Calculated properties

Within r²SCAN+rVV10, monoclinic Rb3K2TlBr6 in C2/m is found to have a density of states effective mass for electrons of 1.4 m_e, a N_C (300 K) of 4.3e+19 per cm³, a CB1–CB2 separation of 0.42 eV, an effective hole mass of 5.5 m_e, a valence-band density-of-states effective mass of 9.1 m_e and a valence-band effective DOS at 300 K of 6.9e+20 per cm³.
monoclinic K3Y2NpTe6 in C2/m was studied in r²SCAN+rVV10, where its density of states effective mass for electrons equals 0.91 m_e, its N_C (300 K) equals 2.2e+19 per cm³, its energy separation to the next conduction band of the same spin equals 0.15 eV, its energy of the opposite-spin conduction band minimum above the CBM equals 0.15 eV, its effective hole mass equals 0.87 m_e and its valence-band density-of-states effective mass equals 0.58 m_e.
Within DFT (r2SCAN), Li4HoSc3Se8 in R-3m is found to have a density of states effective mass for electrons of 1.3 m_e, a N_C (300 K) of 3.6e+19 per cm³, a CB1–CB2 separation of 0.00 eV, an effective hole mass of 0.67 m_e, a valence-band density-of-states effective mass of 1.7 m_e and a valence-band effective DOS at 300 K of 5.7e+19 per cm³.
Within r²SCAN+rVV10, C5H3ClCuN2O2 in Pc is found to have a density of states effective mass for electrons of 18 m_e, a N_C (300 K) of 2e+21 per cm³, an energy separation to the next conduction band of the same spin of 0.01 eV, an effective hole mass of 30 m_e, an in-plane hole effective mass m*_h,∥ of 21 m_e and a valence-band density-of-states effective mass of 14 m_e.
Within r²SCAN+rVV10, hexagonal La3AgGeSe7 in P6_3 is found to have a density of states effective mass for electrons of 1.2 m_e, a N_C (300 K) of 3.2e+19 per cm³, a CB1–CB2 separation of 0.32 eV, an effective hole mass of 1.3 m_e, a valence-band density-of-states effective mass of 2.1 m_e and a valence-band effective DOS at 300 K of 7.4e+19 per cm³.
cubic Rb2MnGeCl6 in Fm-3m was studied in r²SCAN+U+rVV10, where its density of states effective mass for electrons equals 1.2 m_e, its N_C (300 K) equals 3.2e+19 per cm³, its energy separation to the next conduction band of the same spin equals 0.48 eV, its effective hole mass equals 1.1 m_e, its valence-band density-of-states effective mass equals 2.3 m_e and its valence-band effective DOS at 300 K equals 8.5e+19 per cm³.
orthorhombic Nd3GaO6 in Cmc2_1 was studied in DFT (r2SCAN), where its density of states effective mass for electrons equals 0.49 m_e, its N_C (300 K) equals 8.7e+18 per cm³, its CB1–CB2 separation equals 0.74 eV, its effective hole mass equals 2.4 m_e, its valence-band density-of-states effective mass equals 3.7 m_e and its valence-band effective DOS at 300 K equals 1.8e+20 per cm³.
triclinic C8H5CuN7O2 in P-1 was studied in r²SCAN+rVV10, where its density of states effective mass for electrons equals 11 m_e, its N_C (300 K) equals 9.5e+20 per cm³, its energy separation to the next conduction band of the same spin equals 0.11 eV, its energy of the opposite-spin conduction band minimum above the CBM equals 0.94 eV, its effective hole mass equals 25 m_e and its in-plane hole effective mass m*_h,∥ equals 19 m_e.
tetragonal Rb2LaNb2O7Cl in P4/mmm was studied in DFT (r2SCAN), where its density of states effective mass for electrons equals 1.2 m_e, its N_C (300 K) equals 3.2e+19 per cm³, its CB1–CB2 separation equals 0.03 eV, its effective hole mass equals 2.5 m_e, its valence-band density-of-states effective mass equals 9.4 m_e and its valence-band effective DOS at 300 K equals 7.2e+20 per cm³.
monoclinic Ca2AgSbO6 in P2_1/m was studied in DFT (r2SCAN), where its density of states effective mass for electrons equals 1.9 m_e, its N_C (300 K) equals 6.8e+19 per cm³, its CB1–CB2 separation equals 1.45 eV, its effective hole mass equals 4.1 m_e, its valence-band density-of-states effective mass equals 14 m_e and its valence-band effective DOS at 300 K equals 1.3e+21 per cm³.
Within r²SCAN+U, monoclinic SrCoTaO5 in C2/c is found to have a density of states effective mass for electrons of 10 m_e, a N_C (300 K) of 7.9e+20 per cm³, an energy separation to the next conduction band of the same spin of 0.00 eV, an effective hole mass of 5.7 m_e, a valence-band density-of-states effective mass of 9.1 m_e and a valence-band effective DOS at 300 K of 6.9e+20 per cm³.
C4H3N5O3 in P21/c was studied in r²SCAN+rVV10, where its density of states effective mass for electrons equals 9.1 m_e, its N_C (300 K) equals 6.9e+20 per cm³, its CB1–CB2 separation equals 0.00 eV, its effective hole mass equals 3.3 m_e, its valence-band density-of-states effective mass equals 3.9 m_e and its valence-band effective DOS at 300 K equals 2e+20 per cm³.
Within r²SCAN+rVV10, Ba3TaAs3O in Pnma is found to have a density of states effective mass for electrons of 1.9 m_e, a N_C (300 K) of 6.4e+19 per cm³, a CB1–CB2 separation of 0.00 eV, an effective hole mass of 0.91 m_e, a valence-band density-of-states effective mass of 1.3 m_e and a valence-band effective DOS at 300 K of 3.6e+19 per cm³.
Within r²SCAN+rVV10, monoclinic K2AuTlO in P2_1/m is found to have a density of states effective mass for electrons of 1.5 m_e, a N_C (300 K) of 4.5e+19 per cm³, a CB1–CB2 separation of 0.31 eV, an effective hole mass of 0.81 m_e, a valence-band density-of-states effective mass of 2.4 m_e and a valence-band effective DOS at 300 K of 9.1e+19 per cm³.
T′-phase Eu2CuO4 was studied in DFT (r2SCAN), where its density of states effective mass for electrons equals 2.7 m_e, its N_C (300 K) equals 1.1e+20 per cm³, its energy separation to the next conduction band of the same spin equals 0.22 eV, its effective hole mass equals 2.8 m_e, its valence-band density-of-states effective mass equals 5.1 m_e and its valence-band effective DOS at 300 K equals 2.9e+20 per cm³.
Rb2PuO2F4 in C2/m was studied in DFT (r2SCAN), where its density of states effective mass for electrons equals 21 m_e, its N_C (300 K) equals 2.4e+21 per cm³, its energy separation to the next conduction band of the same spin equals 0.25 eV, its energy of the opposite-spin conduction band minimum above the CBM equals 0.36 eV, its valence-band density-of-states effective mass equals 21 m_e and its valence-band effective DOS at 300 K equals 2.4e+21 per cm³.